Relaxed structures from a DFT study of gaseous Ru(CO)4(py); name: tetracarbonyl(pyridine)ruthenium

They can include metastable forms and fragments. An ion may have rearranged or come apart. Learned potentials proposed many of the starting structures.

The neutral form of Ru(CO)4(py) (9 C, 5 H, 1 N, 4 O and 1 Ru atoms, singlet), relaxed in ωB97X-D3(BJ):
20
pbc="F F F"
Ru -0.25 1.79 -0.357
C 1.666 2.101 -0.302
O 2.796 2.304 -0.287
C -0.992 1.407 -2.109
O -1.422 1.212 -3.155
C -1.355 1.789 1.245
O -2.007 1.784 2.189
C -0.562 3.626 -0.609
O -0.755 4.744 -0.755
C 1.033 -0.741 0.87
C 1.247 -2.078 1.186
C 0.419 -3.046 0.621
C -0.596 -2.629 -0.237
C -0.74 -1.271 -0.5
N 0.062 -0.339 0.035
H 1.65 0.046 1.303
H 2.054 -2.345 1.871
H 0.56 -4.106 0.849
H -1.279 -3.341 -0.704
H -1.531 -0.908 -1.156

The cation of Ru(CO)4(py) (9 C, 5 H, 1 N, 4 O and 1 Ru atoms, charge +1, doublet), relaxed in ωB97X-D3(BJ):
20
pbc="F F F"
Ru 0.178 1.781 0.048
C 1.875 1.586 -0.967
O 2.819 1.455 -1.573
C -0.956 2.117 -1.53
O -1.596 2.37 -2.428
C -1.301 1.824 1.374
O -2.166 1.828 2.101
C 0.533 3.659 0.341
O 0.74 4.759 0.512
C 0.736 -0.997 1.036
C 0.72 -2.379 1.167
C -0.048 -3.13 0.276
C -0.771 -2.464 -0.713
C -0.703 -1.078 -0.778
N 0.037 -0.357 0.08
H 1.323 -0.371 1.713
H 1.304 -2.853 1.959
H -0.082 -4.22 0.352
H -1.387 -3.007 -1.433
H -1.256 -0.525 -1.538

The anion of Ru(CO)4(py) (9 C, 5 H, 1 N, 4 O and 1 Ru atoms, charge -1, doublet), relaxed in ωB97X-D3(BJ):
20
pbc="F F F"
Ru 1.611 2.282 -1.228
C 3.285 1.583 -1.858
O 4.29 1.143 -2.233
C 0.479 1.251 -2.322
O -0.252 0.527 -2.868
C 1.833 1.878 0.598
O 1.866 1.51 1.701
C 0.448 3.796 -1.015
O -0.268 4.698 -0.879
C -1.236 -2.159 2.306
C -0.458 -1.119 1.794
C -0.561 -0.814 0.436
C -1.44 -1.568 -0.344
C -2.171 -2.586 0.27
N -2.081 -2.886 1.569
H -1.177 -2.422 3.369
H 0.219 -0.552 2.438
H 0.031 -0.006 -0.006
H -1.548 -1.361 -1.411
H -2.87 -3.196 -0.317
